At the r2SCAN meta-GGA level, an In atom (neighbours O at 2.11, 2.12 and 2.19 Å; H at 1.98 Å; nearest metal Zn at 2.99 Å; 1.94 Å from the defect) with the most spin in its sphere at an O vacancy holding one H (charge 0; as H on metal; the missing O was bonded to 2 In and 1 Zn; nearest metals In at 1.9 Å, In at 2.2 Å, Zn at 2.4 Å, Ga at 3.4 Å and Ga at 3.6 Å) in amorphous InGaZnO4 (remark: a learned potential made the glass; it may ionize in a larger cell; this form is never the stable one in HSE06) shows a site-projected s spin magnetisation (PAW sphere) of 0.156 electrons, a spin-up minus spin-down p occupancy of the atom's PAW sphere of 0.055 electrons and a d-orbital spin population in the atom's PAW sphere of 0.001 electrons.
At the HSE06 on r2SCAN geometries level, an In atom (neighbours O at 2.05, 2.14, 2.26 and 2.33 Å; nearest metal Zn at 2.76 Å; 2.83 Å from the defect) with the most spin in its sphere at an O vacancy holding one H (charge 0; as H on metal; the missing O was bonded to 3 In and 1 Zn; nearest metals Zn at 1.9 Å, In at 2.5 Å, Zn at 2.6 Å, In at 2.6 Å and In at 2.8 Å) in In-Ga-Zn oxide (amorphous, 5:1:6 metal atomic ratio) (remark: a learned potential made the glass; the structure isn't a minimum in HSE06; it may ionize in a larger cell; this form is never the stable one in HSE06) shows a site-projected s spin magnetisation (PAW sphere) of 0.118 electrons, a spin-up minus spin-down p occupancy of the atom's PAW sphere of 0.041 electrons and a d-orbital spin population in the atom's PAW sphere of 0.007 electrons.
At the LAK on r2SCAN geometries level, an O atom (neighbours In at 2.09 Å (which has 3 O), In at 2.12 Å (6 O), In at 2.14 Å (5 O); 2.69 Å from the defect) at an O vacancy (charge +1; the missing O was bonded to 3 In; nearest metals In at 1.9 Å, In at 2.1 Å, In at 2.3 Å, In at 3.4 Å and In at 3.4 Å) in amorphous oxide of In and Ga in the atomic ratio 2:1 (remark: a learned potential made the glass; this form is never the stable one in HSE06) shows a site-projected s spin magnetisation (PAW sphere) of 0.006 electrons and a spin-up minus spin-down p occupancy of the atom's PAW sphere of 0.052 electrons.
According to r2SCAN meta-GGA, an In atom (neighbours O at 2.14, 2.14, 2.14, 2.16, 2.21 and 2.28 Å; nearest metal Zn at 3.03 Å; 5.08 Å from the defect) at an O vacancy (charge +1; the missing O was bonded to 1 In and 2 Ga; nearest metals Ga at 1.8 Å, In at 2.3 Å, Ga at 3.0 Å, Zn at 3.1 Å and Ga at 3.4 Å) in amorphous In-Ga-Zn oxide (In:Ga:Zn = 1:1:2) (remark: a learned potential made the glass; it may ionize in a larger cell; this form is never the stable one in HSE06) has a site-projected s spin magnetisation (PAW sphere) of 0.004 electrons, a spin-up minus spin-down p occupancy of the atom's PAW sphere of 0.001 electrons and a d-orbital spin population in the atom's PAW sphere of 0.000 electrons.
According to r2SCAN meta-GGA, an H atom (neighbours Zn at 1.82 Å (which has 3 O), In at 1.95 Å (4 O), In at 2.17 Å (5 O); nearest O at 2.73 and 2.76 Å) at an O vacancy holding two H (charge +1; as two H on metals; the missing O was bonded to 2 In and 2 Zn; nearest metals Zn at 1.9 Å, In at 2.1 Å, In at 2.3 Å, Zn at 3.0 Å and Zn at 3.4 Å) in amorphous oxide of In and Zn in the atomic ratio 1:2 (remark: a learned potential made the glass; this form is never the stable one in HSE06) has a site-projected s spin magnetisation (PAW sphere) of 0.006 electrons.
At the LAK on r2SCAN geometries level, an O atom (neighbours Ga at 1.85 Å (which has 4 O), Zn at 1.89 Å (4 O), Zn at 1.93 Å (3 O); 3.22 Å from the defect) at an O vacancy holding one H (charge 0; as H on metal; the missing O was bonded to 1 Ga and 3 Zn; nearest metals Ga at 1.8 Å, Zn at 2.1 Å, Zn at 2.2 Å, Zn at 3.0 Å and Ga at 3.3 Å) in amorphous oxide of Ga and Zn in the atomic ratio 1:2 (remark: a learned potential made the glass; this form is never the stable one in HSE06) shows a site-projected s spin magnetisation (PAW sphere) of 0.006 electrons and a spin-up minus spin-down p occupancy of the atom's PAW sphere of 0.050 electrons.
According to HSE06 on r2SCAN geometries, an In atom (neighbours O at 2.04, 2.11, 2.12, 2.13 and 2.46 Å; nearest metal In at 3.33 Å; 2.45 Å from the defect) at an O vacancy (charge +1; the missing O was bonded to 2 In, 1 Ga and 1 Zn; nearest metals Ga at 1.9 Å, In at 2.4 Å, In at 2.5 Å, Zn at 2.5 Å and In at 3.6 Å) in In-Ga-Zn oxide (amorphous, 3:1:1 metal atomic ratio) (remark: a learned potential made the glass; it may ionize in a larger cell; this form is never the stable one in HSE06) has a site-projected s spin magnetisation (PAW sphere) of 0.007 electrons, a spin-up minus spin-down p occupancy of the atom's PAW sphere of 0.001 electrons and a d-orbital spin population in the atom's PAW sphere of 0.000 electrons.
At the LAK on r2SCAN geometries level, an O atom (neighbours Ga at 1.84 Å (which has 4 O), Ga at 1.91 Å (5 O), Ga at 1.96 Å (3 O); 3.28 Å from the defect) at an O vacancy (charge +1; the missing O was bonded to 3 Ga; nearest metals Ga at 1.7 Å, Ga at 2.5 Å, Ga at 2.6 Å, Ga at 3.6 Å and Ga at 3.6 Å) in amorphous Ga2O3 (remark: a learned potential made the glass; this form is never the stable one in HSE06) shows a site-projected s spin magnetisation (PAW sphere) of 0.008 electrons and a spin-up minus spin-down p occupancy of the atom's PAW sphere of 0.049 electrons.
According to LAK on r2SCAN geometries, an In atom (neighbours O at 2.10, 2.15, 2.17, 2.20, 2.21 and 2.21 Å; nearest metal Zn at 2.93 Å; 4.2 Å from the defect) at interstitial H (charge 0; as H on metal; nearest metals Zn at 1.7 Å, In at 2.6 Å, In at 2.7 Å, Zn at 3.0 Å and Ga at 3.0 Å) in In-Ga-Zn oxide (amorphous, 3:1:2 metal atomic ratio) (remark: a learned potential made the glass; the structure isn't a minimum in HSE06; this form is never the stable one in HSE06) has a site-projected s spin magnetisation (PAW sphere) of 0.001 electrons, a spin-up minus spin-down p occupancy of the atom's PAW sphere of 0.002 electrons and a d-orbital spin population in the atom's PAW sphere of 0.002 electrons.
At the LAK on r2SCAN geometries level, an O atom (neighbours Ga at 1.83 Å (which has 4 O), Zn at 1.96 Å (5 O), In at 2.07 Å (6 O); 2.33 Å from the defect) at an O vacancy (charge +1; the missing O was bonded to 2 Ga and 1 Zn; nearest metals Ga at 1.5 Å, Ga at 1.6 Å, Zn at 3.0 Å, Zn at 3.1 Å and Zn at 3.5 Å) in amorphous In-Ga-Zn oxide (In:Ga:Zn = 1:3:6) (remark: a learned potential made the glass; this form is never the stable one in HSE06) shows a site-projected s spin magnetisation (PAW sphere) of 0.006 electrons and a spin-up minus spin-down p occupancy of the atom's PAW sphere of 0.056 electrons.
According to r2SCAN meta-GGA, a Zn atom (neighbours O at 1.90, 1.97 and 2.02 Å; nearest metal Zn at 2.73 Å; 1.57 Å from the defect) with the most spin in its sphere at an O vacancy (charge +1; the missing O was bonded to 1 In and 3 Zn; nearest metals Zn at 1.6 Å, Zn at 1.9 Å, In at 2.5 Å, Zn at 3.2 Å and Zn at 3.5 Å) in amorphous In-Ga-Zn oxide (In:Ga:Zn = 2:1:2) (remark: a learned potential made the glass; this form is never the stable one in HSE06) has a site-projected s spin magnetisation (PAW sphere) of 0.069 electrons, a spin-up minus spin-down p occupancy of the atom's PAW sphere of 0.066 electrons and a d-orbital spin population in the atom's PAW sphere of -0.001 electrons.
According to LAK on r2SCAN geometries, an O atom (neighbours Ga at 1.92 Å (which has 4 O), Ga at 1.97 Å (4 O), In at 2.26 Å (4 O); 2.54 Å from the defect) at an O vacancy (charge +1; the missing O was bonded to 3 In and 1 Ga; nearest metals In at 1.9 Å, In at 2.1 Å, Ga at 2.4 Å, In at 2.6 Å and In at 3.8 Å) in amorphous In-Ga oxide (In:Ga = 1:1) (remark: a learned potential made the glass; this form is never the stable one in HSE06) has a site-projected s spin magnetisation (PAW sphere) of 0.006 electrons and a spin-up minus spin-down p occupancy of the atom's PAW sphere of 0.055 electrons.
At the r2SCAN meta-GGA level, an In atom (neighbours O at 2.07, 2.10, 2.19, 2.20 and 2.28 Å; nearest metal Ga at 2.96 Å; 4.21 Å from the defect) at an O vacancy (charge +1; the missing O was bonded to 2 Ga and 1 Zn; nearest metals Ga at 1.9 Å, Zn at 1.9 Å, Ga at 1.9 Å, Ga at 3.1 Å and Ga at 3.3 Å) in In-Ga-Zn oxide (amorphous, 1:2:1 metal atomic ratio) (remark: a learned potential made the glass; the structure isn't a minimum in HSE06; this form is never the stable one in HSE06) shows a site-projected s spin magnetisation (PAW sphere) of 0.001 electrons, a spin-up minus spin-down p occupancy of the atom's PAW sphere of 0.000 electrons and a d-orbital spin population in the atom's PAW sphere of 0.000 electrons.
According to r2SCAN meta-GGA, an In atom (neighbours O at 2.14, 2.15, 2.17, 2.19, 2.22 and 2.39 Å; nearest metal Ga at 3.04 Å; 4.05 Å from the defect) at an O vacancy holding two H (charge +1; as H2; the missing O was bonded to 1 In and 2 Ga; nearest metals Ga at 2.1 Å, In at 2.5 Å, Ga at 2.6 Å, Ga at 2.9 Å and Ga at 3.4 Å) in amorphous In-Ga-Zn oxide (In:Ga:Zn = 1:4:1) (remark: a learned potential made the glass; this form is never the stable one in HSE06) has a site-projected s spin magnetisation (PAW sphere) of 0.002 electrons, a spin-up minus spin-down p occupancy of the atom's PAW sphere of 0.000 electrons and a d-orbital spin population in the atom's PAW sphere of 0.000 electrons.
According to LAK on r2SCAN geometries, a Ga atom (neighbours O at 1.86, 1.87, 1.94, 1.95 and 2.21 Å; nearest metal Ga at 2.73 Å; 2.01 Å from the defect) at an O vacancy holding one H (charge 0; as H on metal; the missing O was bonded to 2 Ga and 1 Zn; nearest metals Ga at 1.9 Å, Ga at 2.0 Å, Zn at 2.1 Å, Ga at 2.6 Å and Zn at 3.1 Å) in amorphous oxide of Ga and Zn in the atomic ratio 2:1 (remark: a learned potential made the glass; this form is never the stable one in HSE06) has a site-projected s spin magnetisation (PAW sphere) of 0.005 electrons, a spin-up minus spin-down p occupancy of the atom's PAW sphere of 0.004 electrons and a d-orbital spin population in the atom's PAW sphere of 0.001 electrons.
At the r2SCAN meta-GGA level, an H atom (neighbours Zn at 1.72 Å (which has 4 O); nearest O at 2.31 and 2.35 Å) with the most spin in its sphere at interstitial H (charge 0; as H on metal; nearest metals Zn at 1.7 Å, Zn at 2.4 Å, In at 2.8 Å, In at 3.1 Å and Zn at 3.2 Å) in amorphous oxide of In and Zn in the atomic ratio 2:1 (remark: a learned potential made the glass; the structure isn't a minimum in HSE06; this form is never the stable one in HSE06) shows a site-projected s spin magnetisation (PAW sphere) of 0.247 electrons.
At the HSE06 on r2SCAN geometries level, an O atom (neighbours Ga at 1.82 Å (which has 3 O), Ga at 1.88 Å (4 O), Zn at 2.03 Å (3 O); 2.59 Å from the defect) at an O vacancy (charge +1; the missing O was bonded to 2 Ga and 2 Zn; nearest metals Ga at 1.9 Å, Zn at 1.9 Å, Zn at 2.5 Å, Zn at 3.0 Å and Ga at 3.1 Å) in amorphous Ga-Zn oxide (Ga:Zn = 1:1) (remark: a learned potential made the glass; this form is never the stable one in HSE06) shows a site-projected s spin magnetisation (PAW sphere) of 0.011 electrons and a spin-up minus spin-down p occupancy of the atom's PAW sphere of 0.075 electrons.
According to HSE06 on r2SCAN geometries, an O atom (neighbours Ga at 1.87 Å (which has 4 O), Zn at 2.13 Å (4 O), In at 2.20 Å (5 O), In at 2.26 Å (4 O); 2.77 Å from the defect) at an O vacancy (charge +1; the missing O was bonded to 2 In and 1 Zn; nearest metals In at 2.1 Å, In at 2.3 Å, Zn at 2.3 Å, In at 3.0 Å and In at 3.2 Å) in In-Ga-Zn oxide (amorphous, 2:1:3 metal atomic ratio) (remark: a learned potential made the glass; this form is never the stable one in HSE06) has a site-projected s spin magnetisation (PAW sphere) of 0.007 electrons and a spin-up minus spin-down p occupancy of the atom's PAW sphere of 0.051 electrons.
According to LAK on r2SCAN geometries, a Ga atom (neighbours O at 1.80, 1.83, 1.88 and 1.89 Å; nearest metal Ga at 3.07 Å; 4.41 Å from the defect) at an O vacancy holding one H (charge 0; as H on metal; the missing O was bonded to 3 Ga; nearest metals Ga at 1.6 Å, Ga at 1.7 Å, Ga at 1.9 Å, Zn at 3.2 Å and Ga at 3.3 Å) in amorphous Ga-Zn oxide (Ga:Zn = 5:1) (remark: a learned potential made the glass; this form is never the stable one in HSE06) has a site-projected s spin magnetisation (PAW sphere) of 0.010 electrons, a spin-up minus spin-down p occupancy of the atom's PAW sphere of 0.011 electrons and a d-orbital spin population in the atom's PAW sphere of 0.002 electrons.
According to LAK on r2SCAN geometries, an In atom (neighbours O at 2.10, 2.11, 2.16, 2.18 and 2.22 Å; nearest metal Ga at 3.14 Å; 2.83 Å from the defect) at interstitial H (charge 0; as H on metal; nearest metals Zn at 1.9 Å, Zn at 1.9 Å, In at 2.8 Å, In at 3.0 Å and Ga at 3.2 Å) in In-Ga-Zn oxide (amorphous, 2:3:1 metal atomic ratio) (remark: a learned potential made the glass; this form is never the stable one in HSE06) has a site-projected s spin magnetisation (PAW sphere) of -0.001 electrons, a spin-up minus spin-down p occupancy of the atom's PAW sphere of -0.001 electrons and a d-orbital spin population in the atom's PAW sphere of 0.001 electrons.
According to r2SCAN meta-GGA, a Zn atom (neighbours O at 1.92, 1.95 and 1.96 Å; nearest metal Zn at 2.53 Å; 2.19 Å from the defect) with the most spin in its sphere at an O vacancy (charge +1; the missing O was bonded to 5 Zn; nearest metals Zn at 2.2 Å, Zn at 2.2 Å, Zn at 2.3 Å, Zn at 2.4 Å and Zn at 2.7 Å) in amorphous oxide of Ga and Zn in the atomic ratio 1:5 (remark: a learned potential made the glass; it may ionize in a larger cell; this form is never the stable one in HSE06) has a site-projected s spin magnetisation (PAW sphere) of 0.049 electrons, a spin-up minus spin-down p occupancy of the atom's PAW sphere of 0.044 electrons and a d-orbital spin population in the atom's PAW sphere of 0.009 electrons.
According to HSE06 on r2SCAN geometries, an O atom (neighbours Ga at 1.81 Å (which has 3 O), Zn at 1.98 Å (4 O), In at 2.11 Å (5 O); 3.19 Å from the defect) at an O vacancy (charge +1; the missing O was bonded to 1 In, 1 Ga and 1 Zn; nearest metals Ga at 1.9 Å, Zn at 2.4 Å, In at 2.5 Å, Zn at 2.9 Å and In at 3.5 Å) in In-Ga-Zn oxide (amorphous, 4:2:3 metal atomic ratio) (remark: a learned potential made the glass; it may ionize in a larger cell; this form is never the stable one in HSE06) has a site-projected s spin magnetisation (PAW sphere) of 0.008 electrons and a spin-up minus spin-down p occupancy of the atom's PAW sphere of 0.048 electrons.
At the r2SCAN meta-GGA level, a Zn atom (neighbours O at 1.91, 1.96, 2.01 and 2.02 Å; nearest metal In at 2.86 Å; 4.79 Å from the defect) at an O vacancy (charge +1; the missing O was bonded to 4 Zn; nearest metals Zn at 1.8 Å, Zn at 2.1 Å, Zn at 2.3 Å, Zn at 2.6 Å and Zn at 3.6 Å) in amorphous oxide of In and Zn in the atomic ratio 1:5 (remark: a learned potential made the glass; it may ionize in a larger cell; this form is never the stable one in HSE06) shows a site-projected s spin magnetisation (PAW sphere) of 0.004 electrons, a spin-up minus spin-down p occupancy of the atom's PAW sphere of 0.003 electrons and a d-orbital spin population in the atom's PAW sphere of 0.002 electrons.
According to r2SCAN meta-GGA, an O atom (neighbours In at 2.11 Å (which has 5 O), In at 2.17 Å (5 O), In at 2.28 Å (5 O), In at 2.33 Å (5 O); 2.75 Å from the defect) at an O vacancy (charge +1; the missing O was bonded to 4 In; nearest metals In at 2.0 Å, In at 2.2 Å, In at 2.3 Å, In at 3.0 Å and Ga at 3.2 Å) in amorphous In-Ga oxide (In:Ga = 3:1) (remark: a learned potential made the glass; it may ionize in a larger cell; this form is never the stable one in HSE06) has a site-projected s spin magnetisation (PAW sphere) of 0.008 electrons and a spin-up minus spin-down p occupancy of the atom's PAW sphere of 0.045 electrons.
At the LAK on r2SCAN geometries level, an O atom (neighbours Ga at 1.84 Å (which has 4 O), Zn at 1.91 Å (4 O), Zn at 1.98 Å (4 O); 2.44 Å from the defect) at interstitial H (charge 0; as H on metal; nearest metals Zn at 1.7 Å, Zn at 1.8 Å, Ga at 3.1 Å, Ga at 3.2 Å and Zn at 3.7 Å) in amorphous In-Ga-Zn oxide (In:Ga:Zn = 1:1:4) (remark: a learned potential made the glass; the structure isn't a minimum in HSE06; this form is never the stable one in HSE06) shows a site-projected s spin magnetisation (PAW sphere) of 0.005 electrons and a spin-up minus spin-down p occupancy of the atom's PAW sphere of 0.103 electrons.
At the LAK on r2SCAN geometries level, an O atom (neighbours Ga at 1.85 Å (which has 3 O), Ga at 1.93 Å (4 O), Ga at 2.04 Å (5 O); 2.67 Å from the defect) at an O vacancy (charge +1; the missing O was bonded to 3 Ga; nearest metals Ga at 1.7 Å, Ga at 1.8 Å, Ga at 2.3 Å, Ga at 2.7 Å and Ga at 3.4 Å) in amorphous oxide of In and Ga in the atomic ratio 1:5 (remark: a learned potential made the glass; the structure isn't a minimum in HSE06; this form is never the stable one in HSE06) shows a site-projected s spin magnetisation (PAW sphere) of 0.007 electrons and a spin-up minus spin-down p occupancy of the atom's PAW sphere of 0.085 electrons.